First-principles data

HSE12 run on CsYbI3 [Pnma], (001) surface, 8.3 Å film (remark: 4f levels left out) finished: calculated smallest direct gap = 5.131 eV
LDA run on (010) monoclinic ordered Ga0.8Al0.2As0.2Sb0.8 surface [Cm], d_slab = 4.3 Å finished: calculated smallest direct gap = 1.442 eV
HSE06 run on (010) orthorhombic Ag2AsS4Tl surface [I222], d_slab = 13.6 Å finished: calculated smallest direct gap = 2.443 eV
HSE06 run on (010) orthorhombic ordered In0.8Al0.2P0.8Sb0.2 surface [Imm2], d_slab = 8.4 Å finished: calculated smallest direct gap = 1.276 eV
HSE06 run on orthorhombic ordered W0.5Mo0.5Se0.5Te1.5 [Pmn21], two-dimensional crystal, thickness 1 layer finished: calculated smallest direct gap = 1.551 eV
HSE06 run on pyrite-type N2Si finished: calculated smallest direct gap = 7.462 eV, median energy of the optical transitions = 12.64 eV
HSE06 run on rhombohedral Bi2GeSe4 [R-3m], two-dimensional crystal, thickness 1 layer finished: calculated smallest direct gap = 1.511 eV
r2SCAN run on (010) monoclinic Al2O7Si2 surface [P21/c], d_slab = 14.0 Å finished: calculated smallest direct gap = 5.064 eV
HSE06 run on (11-20) trigonal rubidium sodium iridium chloride Rb2NaIrCl6 surface [P-3m1], d_slab = 10.5 Å finished: calculated smallest direct gap = 3.314 eV
r2SCAN run on (010) orthorhombic Cd2HgSeTe2 surface [Cmc21], d_slab = 11.7 Å finished: calculated smallest direct gap = 1.286 eV
HSE06+D3 run on monoclinic ordered Hf0.5Zr0.5S2 [C2/c] finished: calculated smallest direct gap = 2.022 eV
HSEsol run on monoclinic ordered WSe0.5Te1.5 [Cm], two-dimensional crystal, N = 2 layers finished: calculated smallest direct gap = 1.303 eV
r2SCAN run on (11-20) rhombohedral ordered Mg0.25Hg0.25Zn0.5S surface [R3m], d_slab = 9.8 Å finished: calculated smallest direct gap = 2.129 eV
PBEsol run on Sc4BBrCl4 [C2/m], (010) surface, 3.6 Å film finished: calculated smallest direct gap = 0.222 eV
LDA run on trigonal titanium hafnium sulfide TiHf2S6 [P-31m], two-dimensional crystal, thickness 1 layer finished: calculated smallest direct gap = 1.022 eV
HSE06 run on (001) orthorhombic tin germanide SnGe2 surface [Cmcm], d_slab = 3.4 Å, hydrogen termination finished: calculated smallest direct gap = 0.669 eV